First-principles data

compound	case	functional	remark	result
stepped silicon (001)-(2×1) surface, nonrebonded SB edge structure, all other surface sites capped by H	reaction SiCl4(g) → SiCl3* + Cl* (dissociative adsorption) at two neighbouring atoms of a step's edge (bare Si and bare Si), surface supercell of 4.73 nm²	transition-state theory on r2SCAN+rVV10	this method missed its lab check on barriers; a spin crossing wasn't calculated	log10 of the surface reaction rate constant in s⁻¹, starting from the adsorbed state, at 800 °C 7.9; log10 of the surface reaction rate constant in s⁻¹, starting from the adsorbed state, at 1000 °C 8.6
clean Si(001) 2×1	reaction AsH2C(CH3)3(g) → AsHC(CH3)3* + H* (dissociative adsorption) at neighbouring atoms of two dimers in one row (bare Ge and bare Ge), surface supercell of 2.36 nm²	transition-state theory on r2SCAN+rVV10	this method missed its lab check on barriers; the path was followed in a higher electronic state	log10 of the surface reaction rate constant in s⁻¹, starting from the adsorbed state, at 400 °C 8.8; log10 of the surface reaction rate constant in s⁻¹, starting from the adsorbed state, at 600 °C 9.8; log10 of the surface reaction rate constant in s⁻¹, starting from the adsorbed state, at 800 °C 10.3; log10 of the surface reaction rate constant in s⁻¹, starting from the adsorbed state, at 1000 °C 10.8